CeNb2O8Rb3 in P-3m1
functional: r2SCAN+U
magnetic polarization J: 0.042 T